Computed values

the elementary step Al(CH3)Cl2* + * → AlCl2* + CH3* on Al-terminated Ni2Al3(10-11) was studied in harmonic transition-state theory on r²SCAN+rVV10//rev-vdW-DF2 (remark: the same calculation in rev-vdW-DF2 missed its lab check on barriers), where its log10 of the forward rate constant in s⁻¹ (200 °C) equals 5.1, its log10 of the forward rate constant in s⁻¹ (300 °C) equals 6.3, its log10 of the forward rate constant in s⁻¹ (400 °C) equals 7.2, its log10 of the backward rate constant in s⁻¹ (300 °C, per site at unit coverages) equals 9.5 and its log10 of the reaction probability per collision from the gas (300 °C) equals 0.0.

The complex formed by N substituting for O and an Al-site vacancy in rhombohedral perovskite lanthanum aluminum oxide (charge +2, C1 symmetry, local vibrational mode: the highest of 3 found about its light atoms) was studied in RPBE at r²SCAN's lattice (remark: its lab check passed, but had no case like this), where its harmonic wavenumber equals 1201 cm-1.

Within DD-RSH-CAM, Ta on Mg's site in MgZn7Se8 (F-43m) (an ordered alloy) is found to have a highest stable charge of 3 e and a lowest stable charge of 0.00 e.

Within r2SCAN, a Ga atom (with a share of the trapped electrons; neighbours O at 1.89, 1.92 and 2.09 Å; nearest metal In at 2.66 Å; 2.71 Å from the defect) at interstitial H (charge -1; as a hydroxyl; nearest metals Ga at 2.5 Å, In at 2.7 Å, Ga at 2.7 Å, Ga at 2.9 Å and Ga at 2.9 Å) in amorphous In-Ga oxide (In:Ga = 1:5) (remark: a learned potential made the glass; metals trap two of the electrons, and in HSE06 such forms are almost never as stable as charge +1) is found to have a gain of s electrons in the atom's sphere (relative to the same atom without the defect) of 0.10.

MoO$_{2}$(acac)2* → MoO(acac)2* + O* on Mo(110), B precoverage 24.0 nm⁻² (1.75 nm² cell, acac: acetylacetonate) was studied in optB88-vdW//rev-vdW-DF2 (remark: the same calculation in rev-vdW-DF2 missed its lab check on clean surfaces' barriers; the barrier may be too high, as the path starts above the reactants' lowest state; the search may have missed a lower arrangement of the layer), where its energy of the transition state relative to the gas-phase reactant equals -1.73 eV.

Within r²SCAN+rVV10, B1-phase AlN with Ca occupying 25% and Sn occupying 25% of cation sites (0 GPa, Al$_{24}$Ca$_{12}$Sn$_{12}$N$_{48}$ quasirandom supercell, single configuration) (remark: not checked against measurements) is found to have a lattice constant a of 4.442 Å.

the product complex of the gas-phase protolysis Al(CH3CH(CH3)O)(CH3)2 + CH3CH2OH → Al(CH3CH2O)(CH3)2 + CH3CH(CH3)OH (singlet spin state) was studied in ωB97X-D3(BJ), where its H-O distance (bond that the reaction forms) equals 0.97 Å and its H-O Mayer bond order (bond that the reaction forms) equals 0.91.

Within r²SCAN on r²SCAN+rVV10 geometries, a surface Sn atom (bonded to 5 O, and to S of the adsorbate; 1.9 Å below the adsorbate-free surface's top heavy atom) beside the adsorbed product of the step OH* + H2S → SH* + H2O on hydroxylated rutile SnO$_{2}$(110) with 4.7 terminal and 4.7 bridging OH per nm² (coverage 0.78 × 10¹⁴ cm⁻²) (remark: the product may have lower forms) is found to have a Bader charge of Sn (ground state) of 2.39 e and a Bader charge of Sn (with the core hole, counting its charge) of 2.64 e.

Within HSE06 on r²SCAN geometries, indium(III) phosphide (#186) (WZ, (0001)[1-100] shear loading, other σ$_{ij}$ = 0) (remark: on a coarse k-mesh that may miss the band edges) is found to have a band gap (at r2SCAN's highest stress) of 0.69 eV.

a Si vacancy with added H near the interface of pseudomorphic Si0.5Ge0.5 on Si(001) (3.4 Å from interface 1 on the Si side) was studied in r2SCAN (remark: one site in one model; shallow levels aren't counted), where its stable charge with the Fermi level at the VBM of Si0.5Ge0.5 equals 0.00 e and its stable charge with the Fermi level at the CBM of Si0.5Ge0.5 equals -1 e.

Within PBE0-D3(BJ) on r²SCAN+rVV10 geometries, one He atom in Si-rich hydrogenated amorphous silicon nitride (a-SiN:H, 13 at.% H, Si$_{52}$N$_{56}$H$_{16}$ supercell) (at one cell's bottleneck, in a ring of 6 Si and 6 N atoms, centred 1.89 Å from the nearest atom of the undisturbed glass, closest contact He to N 2.14 Å) (remark: not checked against measurements; the glass is a bond-switching model) is found to have a barrier to permeation (highest point of the easiest path through the glass, relative to the free gas) of 1.20 eV and a barrier to diffusion (highest point of the easiest path through the glass, relative to the lowest site) of 1.16 eV.

Within PBEsol ΔSCF on r²SCAN+rVV10 geometries, a C atom (bonded to 3 H and Si; one of 3 alike) of intact adsorbed SiMe3(OMe) on bare monoclinic ZrO2(-111) (coverage 0.75 per nm²) (remark: its lab check passed, but had no case like this; at best metastable, as a reacted form is lower) is found to have a core-level C 1s binding energy (from the vacuum level of the adsorbate-free surface, calibrated to one measured line) of 290.09 eV.

Within LAK on r²SCAN geometries, an O atom (bonded to 2 In and 1 Zn; 2.60 Å from the defect) at an O vacancy holding one H (charge -1; as H on metal; the missing O was bonded to 2 In and 1 Ga; nearest metals In at 2.0 Å, In at 2.1 Å, Ga at 2.1 Å, Zn at 2.7 Å and Zn at 3.2 Å) in In-Ga-Zn oxide (amorphous, 2:1:1 metal atomic ratio) (remark: such values missed their lab check; a learned potential made the glass; it may ionize in a larger cell; metals trap two of the electrons, and in HSE06 such forms are almost never as stable as charge +1) is found to have a quadrupole coupling C_Q of ¹⁷O of 4.67 MHz.

Within transition-state theory on RPBE with r²SCAN+rVV10's prefactor, a lone Mg adatom at a step of Ir(100) whose edge runs along a close-packed row (remark: the same calculation in r2SCAN+rVV10 missed its lab check on barriers) is found to have a rate per path of hopping on the terrace (25 °C) of 510 s⁻¹, a rate per path of hopping on the terrace (100 °C) of 52000 s⁻¹, a rate per path of hopping on the terrace (250 °C) of 1e+07 s⁻¹ and a rate per path of hopping on the terrace (400 °C) of 1.9e+08 s⁻¹.

One impact of a neutral 15 eV Ar atom on clean W(110) dosed with 14.2 O atoms per nm² (incident along the normal, aimed at a point 0.1 Å from the middle of the widest gap between the top atoms, on a line that passes 1.47 Å from O 1.2 Å above the top and 1.59 Å from O 1.2 Å above the top, slab at 0 K, at the moment of the greatest force on the projectile) was studied in PBEsol on r²SCAN geometries (remark: not checked against measurements; one trajectory, not a mean), where its potential energy (relative to the slab at rest and the projectile far away) equals 10.08 eV.

Within HSE06, Mo on In's site next to interstitial F in bixbyite In2O3 (Ia-3) (charge 0, spin 1, on the In site with 6 O at a mean 2.19 Å, about C1 symmetry, nucleus: In with 6 O at 2.13 to 2.25 Å, 3.34 Å from the atom with the most spin) (remark: rough, as it's sensitive to the k-mesh; the isotropic part lacks core polarization) is found to have an isotropic ¹¹⁵In hyperfine coupling a of 127 MHz and an axial ¹¹⁵In hyperfine coupling b (A∥ = a + 2b) of 2.46 MHz.

Within BEEF-vdW on rev-vdW-DF2 geometries, an ordered monolayer of the carboxylic acid C19H38O2 (R-COOH → RCOO* + ½ H2, R = octadecyl) on (110) face of bare copper (surface density 5.58 molecules per nm², 1 in each cell) (remark: not checked against measurements) is found to have a work function of the uncoated surface of 4.65 eV.

antipolar Pbca HfO$_{2}$:Sr (Sr on 6.25% of cation sites, compensating O vacancies on 3.12% of O sites), adjacent cation planes normal to c of the polar phase filled with dopant in turn (Hf$_{30}$Sr$_{2}$O$_{62}$ supercell, cell shape and volume relaxed to zero stress) was studied in r2SCAN (remark: not checked against measurements), where its shortest edge of the pseudocubic cell equals 5.030 Å, its middle edge of the pseudocubic cell equals 5.115 Å and its longest edge of the pseudocubic cell equals 5.247 Å.

Within PBEsol on HSE06 geometries, Os substituting for Mg in magnesia (#225) (charge +3, spin 3/2, about Oh symmetry, nucleus: Mg with 6 O at 2.03 to 2.18 Å, 3.06 Å from the atom with the most spin, mean of 12 alike) (remark: the isotropic part lacks core polarization) is found to have an isotropic ²⁵Mg hyperfine coupling a of -0.92 MHz and an axial ²⁵Mg hyperfine coupling b (A∥ = a + 2b) of -0.20 MHz.

Interstitial P in wurtzite AlN (P63mc) (charge -1) was studied in r²SCAN + T-matrix (remark: not checked against measurements; the defect's scattering is probably a little low; a charged defect's resonance can depend on the cell's size), where its lowest resonant phonon-scattering frequency (sharp or broad, from the scattering phase shifts) equals 2.7 THz.

The reaction Si-CH3 + HBr → Si-Br + CH4 of one molecule with one Si-CH3 bond in OSG (SiCOH) with one methyl group per three Si atoms (modeled as Si$_{30}$C$_{10}$O$_{55}$H$_{30}$) (for one 1.83 Å Si–C bond selected for low transition-state energy, attacked Si coordinated by 3 O and 1 C, leaving C by 3 H and 1 Si, at 110°, 110° and 112° to the breaking bond) was studied in r²SCAN on r²SCAN+rVV10 geometries (remark: barely checked against measurements; the glass is a bond-switching model; probably about 0.2 eV too low, to judge by coupled cluster on molecules), where its transition-state energy (relative to the free gas and the empty glass) equals 1.63 eV and its activation barrier (from the molecule's lowest state beside the bond) equals 1.62 eV.

In2O3 (Ia-3) with Re on 3.12% of the In sites (9.5×10²⁰ cm⁻³) (periodic array of neutral dopants, site beside 6 O, at the undoped r2SCAN lattice, second-lowest competing form, moved to the site beside 6 O, site symmetry 2) was studied in r2SCAN (remark: not checked against measurements), where its energy relative to the preferred form with site symmetry -3 equals 1.51 eV, its mean nearest-neighbor distance of Re equals 2.044 Å, its shortest nearest-neighbor distance of Re equals 1.997 Å, its longest nearest-neighbor distance of Re equals 2.132 Å and its displacement of Re from the lattice site equals 0.03 Å.

La substituting for Hf in ferroelectric orthorhombic hafnium dioxide (charge +2, spin 3/2, about C1 symmetry, nucleus: Hf with 7 O at 2.01 to 2.21 Å, 2.19 Å from the atom with the most spin) was studied in PBEsol on HSE06 geometries (remark: a lower, rearranged state exists; the ground state is unsure; the defect's images may have set the spin's place; the electron may be partly the host's own), where its net spin on the atom (in its Voronoi cell) equals -0.015 electrons.

Within optB88-vdW//rev-vdW-DF2, the reaction CH3* → CH2* + H* on Si-terminated Mo3Si(110) precovered with 7.4 CH3 per nm² (surface cell area 1.35 nm²) (remark: the same calculation in rev-vdW-DF2 missed its lab check on clean surfaces' barriers; the layer has a lower arrangement that the search missed; the barrier may be too high, as the path starts above the reactants' lowest state) is found to have an activation barrier from the adsorbed reactant of 1.14 eV and an energy of the transition state less that on the clean surface, both relative to the gas of 0.94 eV.

Within r²SCAN+rVV10, the band of the symmetric Si-C stretch of CH3 bonded to Si (mixed with the symmetric Si-O stretch of O bonded to two Si; one mode per cell) at the reacting site before the step O-SiMe3* + SiH(NMe2)3 → O-SiH(NMe2)2* + SiMe3(NMe2) (earlier: SiMe3(NMe2) binds at O-H and loses NMe2 as HNMe2) on α-cristobalite SiO$_{2}$(101) with a single-silanol density of 4.9 nm⁻² (cell area 1.6 nm²) (remark: less sure, as it couples to atoms that were held) is found to have a share of the named motion in the band of 72 %.

Within harmonic transition-state theory on rev-vdW-DF2, the reaction Al(N(CH3)2)2(Cp)* → Al(N(CH3)2)2* + (Cp)* on Al/Cu-terminated η2-CuAl(001) (axes b < c < a) (remark: this method missed its lab check on barriers; the barrier may be too low, as DFT didn't follow the whole path) is found to have a log10 of the backward rate constant in s⁻¹ (300 °C, per site at unit coverages) of 3.0 and a log10 of the reaction probability per collision from the gas (300 °C) of 0.0.

The recoil ejection of Zn from the surface of hexagonal (wurtzite) ZnO(10-10), starting from the bare surface, with 2 F in place of O at 0.7 per nm² (kick along the outward normal to the Zn atom, which has 2 Zn-O and 2 Zn-F bonds to the surface and lies 1.36 Å below the highest atom, 1.34 nm² cell at 0 K, one trajectory after a recoil of 9.324 eV, the departing fragment being the kicked atoms with any ligands that hung on them, less any that have broken away) was studied in r²SCAN molecular dynamics, where its magnetic moment within the departing fragment's atomic spheres (at 117.8 fs) equals 0.36 μB and its magnetic moment within the departing fragment's atomic spheres (at 144.04 fs) equals 0.32 μB.

Within ωB97M-V//ωB97X-D3(BJ), the gas-phase abstraction Co(Me-amd)2 + OH → Co(CH3NC(CH2)NCH3)(Me-amd) + H2O (Me-amd: N,N'-dimethylacetamidinate) (remark: this method missed its lab check on transition metals' reaction enthalpies; a ground state's spin is unsure) is found to have a reaction enthalpy at 298 K of -80.1 kJ/mol, a Gibbs energy of reaction at 100 °C and 1 bar of -83.5 kJ/mol, a Gibbs energy of reaction at 200 °C and 1 bar of -84.9 kJ/mol, a Gibbs energy of reaction at 300 °C and 1 bar of -86.3 kJ/mol and a Gibbs energy of reaction at 400 °C and 1 bar of -87.8 kJ/mol.

the protonolysis reaction SiH(CH$_{3}$)$_{3}$(g) + HBr(g) → SiBr(CH$_{3}$)$_{3}$(g) + H$_{2}$(g) was studied in transition-state theory with Eckart tunneling on PW6B95-D3(BJ)//ωB97X-D3(BJ) (remark: the same calculation in ωB97M-V missed its lab check on rates), where its log10 of the rate constant in cm³ molecule⁻¹ s⁻¹ (100 °C, high-pressure limit) equals -28.9, its log10 of the rate constant in cm³ molecule⁻¹ s⁻¹ (200 °C, high-pressure limit) equals -25.5, its log10 of the rate constant in cm³ molecule⁻¹ s⁻¹ (300 °C, high-pressure limit) equals -23.3 and its log10 of the rate constant in cm³ molecule⁻¹ s⁻¹ (400 °C, high-pressure limit) equals -21.7.

Within harmonic transition-state theory on RPBE//rev-vdW-DF2, the surface step Al(N(CH$_{3}$)$_{2}$)(EtCp)* → Al(N(CH$_{3}$)$_{2}$)* + EtCp* on the Al/Ir-terminated IrAl(110) surface (remark: an adsorbate's ring lies on the surface, and has nearly left its metal) is found to have a log10 of the forward rate constant in s⁻¹ (200 °C) of 9.3, a log10 of the forward rate constant in s⁻¹ (300 °C) of 10.0 and a log10 of the forward rate constant in s⁻¹ (400 °C) of 10.5.

Within PBEsol on r²SCAN geometries, Os in solid solution in aluminium (#225) (remark: the same calculation in r2SCAN missed its lab check on differences between solutes) is found to have an equilibrium activation energy of diffusion by vacancies, from its most stable site of 2.85 eV.

Within r²SCAN with HSE06 band edges, Zn substituting for Ga in ordered Ga$_{0.875}$Al$_{0.125}$As (#216) (ordered alloy, site 24g, 4 × As at ⟨d⟩ = 2.46 Å, defect-favouring growth conditions, Δμ(Zn) = -0.22 eV and Δμ(Ga) = -0.68 eV vs. the elements) (remark: not checked against measurements) is found to have a formation energy with Fermi level at valence band top (charge -1) of 0.60 eV and a formation energy with Fermi level in mid gap of -0.14 eV.